When RP-structured Ca$_{4}$Hf$_{3}$O$_{10}$ ((001) film at +2% biaxial strain, space group P21/c, the ideal Ruddlesden-Popper cell's axes a ≤ b, single domain at 0 K and fixed strain) is calculated with LDA (remark: not checked against measurements; the Ruddlesden-Popper cell can't hold tilts that may lower it), the permittivity between fields of ±1 MV/cm (normal to the film) is 20.6, the polarization induced by 1 MV/cm (normal to the film) is 1.74 μC/cm² and the energy density stored at 1 MV/cm (normal to the film) is 0.87 J/cm³.

We ran r2SCAN+rVV10 with PBEsol's Born charges and ε∞ on B1 CaO with 8 substitutional Sr on the Ca sublattice per 16-formula-unit supercell (one quasi-random cell, stress-free, space group P1, pseudocubic axes a ≤ b ≤ c, single domain at 0 K and fixed strain) (remark: not checked against measurements) and found that its permittivity between fields of ±1 MV/cm (along a) is 19.2, its polarization induced by 1 MV/cm (along a, in the stiffer sense) is 1.61 μC/cm², its energy density stored at 1 MV/cm (along a, in the stiffer sense) is 0.81 J/cm³, its polarization induced by 1 MV/cm (along a, in the softer sense) is 1.62 μC/cm² and its energy density stored at 1 MV/cm (along a, in the softer sense) is 0.81 J/cm³.

We ran PBEsol on SrZrO$_{3}$ perovskite (2 Er_Zr + 1 O vacancy per 8 f.u.) (lowest arrangement found, stress-free, space group Pm, pseudocubic axes a ≤ b ≤ c, single domain at 0 K and fixed strain) (remark: not checked against measurements; the cell is polar, so this may be a frozen ferroelectric's response) and found that its permittivity between fields of ±1 MV/cm (along a) is 40.2, its polarization induced by 1 MV/cm (along a) is 3.47 μC/cm² and its energy density stored at 1 MV/cm (along a) is 1.74 J/cm³.

We ran r2SCAN+rVV10 with PBEsol's Born charges and ε∞ on perovskite BaTiO3 with 1 In for Ti and 1 interstitial H in 8 formula units (lowest arrangement found, stress-free, space group P1, pseudocubic axes a ≤ b ≤ c, single domain at 0 K and fixed strain) (remark: this method missed its lab check; seems to include a switch that may be irreversible; the cell is polar, so this may be a frozen ferroelectric's response) and found that its permittivity between fields of ±1 MV/cm (along a) is 88.7, its polarization induced by 1 MV/cm (along a, in the stiffer sense) is 4.03 μC/cm², its energy density stored at 1 MV/cm (along a, in the stiffer sense) is 1.97 J/cm³, its polarization induced by 1 MV/cm (along a, in the softer sense) is 11.51 μC/cm² and its energy density stored at 1 MV/cm (along a, in the softer sense) is 4.15 J/cm³.

We ran r2SCAN+rVV10 with PBEsol's Born charges and ε∞ on a coherent, periodic (001) multilayer of perovskite-phase BaTiO$_{3}$ and BaZrO$_{3}$ (2 and 2 cation planes in turn, stress-free, space group Pnc2, pseudocubic axes a ≤ b, single domain at 0 K and fixed strain) (remark: this method missed its lab check; the cell is polar, so this may be a frozen ferroelectric's response) and found that its permittivity between fields of ±1 MV/cm (normal to the layers) is 54.7, its polarization induced by 1 MV/cm (normal to the layers) is 4.76 μC/cm² and its energy density stored at 1 MV/cm (normal to the layers) is 2.39 J/cm³.

When a perovskite CaTiO$_{3}$ supercell of 8 formula units with 1 Ca replaced by Bi and another 1 by Li (lowest arrangement found, stress-free, space group Pm, pseudocubic axes a ≤ b ≤ c, single domain at 0 K and fixed strain) is calculated with r2SCAN+rVV10 with PBEsol's Born charges and ε∞ (remark: this method missed its lab check; the perovskite cell's tilts and polarity may come from its cation order; the cell is polar, so this may be a frozen ferroelectric's response; r2SCAN+rVV10 overestimates undoped CaTiO3's permittivity), the permittivity between fields of ±1 MV/cm (along a) is 147, the polarization induced by 1 MV/cm (along a) is 12.96 μC/cm² and the energy density stored at 1 MV/cm (along a) is 5.91 J/cm³.

We ran LDA on perovskite LaLuO3 ((111) film at +2% biaxial strain, space group P21/c, pseudocubic axes a ≤ b ≤ c, single domain at 0 K and fixed strain) (remark: not checked against measurements) and found that its permittivity between fields of ±1 MV/cm (normal to the film) is 31.1, its polarization induced by 1 MV/cm (normal to the film) is 2.66 μC/cm² and its energy density stored at 1 MV/cm (normal to the film) is 1.33 J/cm³.

When a Ruddlesden-Popper Sr$_{4}$Ti$_{3}$O$_{10}$ supercell (2 f.u.) in which Ca replaces 1 of the Sr atoms (stress-free, space group P1, the ideal Ruddlesden-Popper cell's axes a ≤ b, single domain at 0 K and fixed strain) is calculated with PBEsol (remark: the same calculation in r2SCAN+rVV10 missed its lab check; the cell is polar, so this may be a frozen ferroelectric's response), the permittivity between fields of ±1 MV/cm (along a) is 165, the polarization induced by 1 MV/cm (along a, in the stiffer sense) is 12.94 μC/cm², the energy density stored at 1 MV/cm (along a, in the stiffer sense) is 4.90 J/cm³, the polarization induced by 1 MV/cm (along a, in the softer sense) is 16.13 μC/cm² and the energy density stored at 1 MV/cm (along a, in the softer sense) is 5.82 J/cm³.